According to r2SCAN+rVV10, monoclinic ZrHf$_{2}$S$_{6}$ in C2/m, no. 12 has a phonon free energy at 50 K of 39 meV per atom, a phonon free energy at 100 K of 36 meV per atom, a phonon free energy at 200 K of 20 meV per atom, a phonon free energy at 298 K of -5 meV per atom, a phonon free energy at 600 K of -125 meV per atom and a phonon free energy at 1000 K of -343 meV per atom. According to r²SCAN, orthorhombic SrGeOS in Pbcm, no. 57 has a phonon free energy at 50 K of 41 meV per atom, a phonon free energy at 100 K of 38 meV per atom, a phonon free energy at 200 K of 22 meV per atom, a phonon free energy at 298 K of -3 meV per atom, a phonon free energy at 600 K of -123 meV per atom and a phonon free energy at 1000 K of -340 meV per atom. At the r2SCAN+U level, monoclinic Ni$_{2}$SrO$_{4}$ in P2$_{1}$/m, no. 11 shows a phonon free energy at 50 K of 66 meV per atom, a phonon free energy at 100 K of 65 meV per atom, a phonon free energy at 200 K of 57 meV per atom, a phonon free energy at 298 K of 42 meV per atom, a phonon free energy at 600 K of -42 meV per atom and a phonon free energy at 1000 K of -208 meV per atom. According to r2SCAN+U+rVV10, hexagonal Mo$_{2}$Cs$_{3}$Cl$_{9}$ in P6$_{3}$/mmc, no. 194 has a phonon free energy at 50 K of 26 meV per atom, a phonon free energy at 100 K of 20 meV per atom, a phonon free energy at 200 K of -5 meV per atom, a phonon free energy at 298 K of -41 meV per atom, a phonon free energy at 600 K of -194 meV per atom and a phonon free energy at 1000 K of -457 meV per atom. According to r²SCAN, monoclinic PdLa$_{2}$CaO$_{6}$ in P2$_{1}$/c, no. 14 has a phonon free energy at 50 K of 57 meV per atom, a phonon free energy at 100 K of 55 meV per atom, a phonon free energy at 200 K of 45 meV per atom, a phonon free energy at 298 K of 26 meV per atom, a phonon free energy at 600 K of -70 meV per atom and a phonon free energy at 1000 K of -254 meV per atom. At the r²SCAN level, triclinic SnZnP$_{2}$O$_{7}$ in P$\bar{1}$, no. 2 shows a phonon free energy at 50 K of 86 meV per atom, a phonon free energy at 100 K of 84 meV per atom, a phonon free energy at 200 K of 73 meV per atom, a phonon free energy at 298 K of 56 meV per atom, a phonon free energy at 600 K of -28 meV per atom and a phonon free energy at 1000 K of -192 meV per atom. At the r²SCAN level, rhombohedral MgTe$_{6}$O$_{13}$ in R$\bar{3}$, no. 148 shows a phonon free energy at 50 K of 61 meV per atom, a phonon free energy at 100 K of 59 meV per atom, a phonon free energy at 200 K of 48 meV per atom, a phonon free energy at 298 K of 28 meV per atom, a phonon free energy at 600 K of -68 meV per atom and a phonon free energy at 1000 K of -251 meV per atom. At the r2SCAN+rVV10 level, orthorhombic C$_{10}$H$_{8}$CdN$_{6}$S$_{2}$ in Cmce, no. 64 shows a phonon free energy at 50 K of 180 meV per atom, a phonon free energy at 100 K of 178 meV per atom, a phonon free energy at 200 K of 170 meV per atom, a phonon free energy at 298 K of 157 meV per atom, a phonon free energy at 600 K of 96 meV per atom and a phonon free energy at 1000 K of -25 meV per atom. At the r2SCAN+rVV10 level, orthorhombic Ba$_{2}$OBr$_{2}$ in Ibam, no. 72 shows a phonon free energy at 50 K of 23 meV per atom, a phonon free energy at 100 K of 16 meV per atom, a phonon free energy at 200 K of -12 meV per atom, a phonon free energy at 298 K of -51 meV per atom, a phonon free energy at 600 K of -214 meV per atom and a phonon free energy at 1000 K of -491 meV per atom. At the r2SCAN+U level, triclinic CrZnP$_{2}$O$_{7}$ in P$\bar{1}$, no. 2 shows a phonon free energy at 50 K of 90 meV per atom, a phonon free energy at 100 K of 89 meV per atom, a phonon free energy at 200 K of 81 meV per atom, a phonon free energy at 298 K of 66 meV per atom, a phonon free energy at 600 K of -9 meV per atom and a phonon free energy at 1000 K of -161 meV per atom. At the r2SCAN+rVV10 level, orthorhombic Lu$_{2}$Se$_{3}$ in Fddd, no. 70 shows a phonon free energy at 50 K of 23 meV per atom, a phonon free energy at 100 K of 18 meV per atom, a phonon free energy at 200 K of -6 meV per atom, a phonon free energy at 298 K of -42 meV per atom, a phonon free energy at 600 K of -195 meV per atom and a phonon free energy at 1000 K of -458 meV per atom. At the r2SCAN+rVV10 level, zinc-blende HgSe in F-43m shows a phonon free energy at 50 K of 15 meV per atom, a phonon free energy at 100 K of 4 meV per atom, a phonon free energy at 200 K of -33 meV per atom, a phonon free energy at 298 K of -82 meV per atom, a phonon free energy at 600 K of -274 meV per atom and a phonon free energy at 1000 K of -590 meV per atom. According to r2SCAN+U, monoclinic CrMnF$_{5}$ in C2/c, no. 15 has a phonon free energy at 50 K of 53 meV per atom, a phonon free energy at 100 K of 51 meV per atom, a phonon free energy at 200 K of 38 meV per atom, a phonon free energy at 298 K of 17 meV per atom, a phonon free energy at 600 K of -85 meV per atom and a phonon free energy at 1000 K of -278 meV per atom. At the r²SCAN level, tetragonal Ag$_{2}$LaSi$_{2}$ in I4/mmm, no. 139 shows a phonon free energy at 50 K of 31 meV per atom, a phonon free energy at 100 K of 26 meV per atom, a phonon free energy at 200 K of 6 meV per atom, a phonon free energy at 298 K of -25 meV per atom, a phonon free energy at 600 K of -164 meV per atom and a phonon free energy at 1000 K of -407 meV per atom. According to r²SCAN, orthorhombic TiBi$_{2}$O$_{5}$ in Cmc2$_{1}$, no. 36 has a phonon free energy at 50 K of 56 meV per atom, a phonon free energy at 100 K of 53 meV per atom, a phonon free energy at 200 K of 39 meV per atom, a phonon free energy at 298 K of 16 meV per atom, a phonon free energy at 600 K of -90 meV per atom and a phonon free energy at 1000 K of -288 meV per atom. At the r²SCAN level, tetragonal Cu$_{2}$CaSi$_{2}$ in I4/mmm, no. 139 shows a phonon free energy at 50 K of 39 meV per atom, a phonon free energy at 100 K of 37 meV per atom, a phonon free energy at 200 K of 23 meV per atom, a phonon free energy at 298 K of -2 meV per atom, a phonon free energy at 600 K of -118 meV per atom and a phonon free energy at 1000 K of -330 meV per atom. At the r²SCAN level, tetragonal InLa$_{5}$S$_{8}$ in I$\bar{4}$, no. 82 shows a phonon free energy at 50 K of 28 meV per atom, a phonon free energy at 100 K of 24 meV per atom, a phonon free energy at 200 K of 3 meV per atom, a phonon free energy at 298 K of -29 meV per atom, a phonon free energy at 600 K of -170 meV per atom and a phonon free energy at 1000 K of -417 meV per atom. At the r2SCAN+U level, triclinic BiMnB$_{2}$O$_{6}$ in P$\bar{1}$, no. 2 shows a phonon free energy at 50 K of 92 meV per atom, a phonon free energy at 100 K of 91 meV per atom, a phonon free energy at 200 K of 82 meV per atom, a phonon free energy at 298 K of 67 meV per atom, a phonon free energy at 600 K of -10 meV per atom and a phonon free energy at 1000 K of -163 meV per atom. At the r²SCAN level, LaGeSbO6 in P312 shows a phonon free energy at 50 K of 70 meV per atom, a phonon free energy at 100 K of 69 meV per atom, a phonon free energy at 200 K of 60 meV per atom, a phonon free energy at 298 K of 44 meV per atom, a phonon free energy at 600 K of -39 meV per atom and a phonon free energy at 1000 K of -204 meV per atom. At the r2SCAN+rVV10 level, cubic BiAuCaBa in F$\bar{4}$3m, no. 216 shows a phonon free energy at 50 K of 11 meV per atom, a phonon free energy at 100 K of 0.0 meV per atom, a phonon free energy at 200 K of -39 meV per atom, a phonon free energy at 298 K of -90 meV per atom, a phonon free energy at 600 K of -290 meV per atom and a phonon free energy at 1000 K of -616 meV per atom. At the r2SCAN+rVV10 level, RbPSeS2 in Immm shows a phonon free energy at 50 K of 37 meV per atom, a phonon free energy at 100 K of 31 meV per atom, a phonon free energy at 200 K of 8 meV per atom, a phonon free energy at 298 K of -25 meV per atom, a phonon free energy at 600 K of -166 meV per atom and a phonon free energy at 1000 K of -412 meV per atom. According to r²SCAN, tetragonal GaInZnS$_{4}$ in I$\bar{4}$, no. 82 has a phonon free energy at 50 K of 39 meV per atom, a phonon free energy at 100 K of 36 meV per atom, a phonon free energy at 200 K of 19 meV per atom, a phonon free energy at 298 K of -7 meV per atom, a phonon free energy at 600 K of -130 meV per atom and a phonon free energy at 1000 K of -351 meV per atom. According to r²SCAN, tetragonal Ta$_{5}$Sb$_{4}$ in I4/m, no. 87 has a phonon free energy at 50 K of 26 meV per atom, a phonon free energy at 100 K of 21 meV per atom, a phonon free energy at 200 K of -1 meV per atom, a phonon free energy at 298 K of -34 meV per atom, a phonon free energy at 600 K of -179 meV per atom and a phonon free energy at 1000 K of -431 meV per atom. At the r²SCAN level, orthorhombic PbCsPO$_{4}$ in Pnma, no. 62 shows a phonon free energy at 50 K of 67 meV per atom, a phonon free energy at 100 K of 63 meV per atom, a phonon free energy at 200 K of 45 meV per atom, a phonon free energy at 298 K of 19 meV per atom, a phonon free energy at 600 K of -94 meV per atom and a phonon free energy at 1000 K of -299 meV per atom.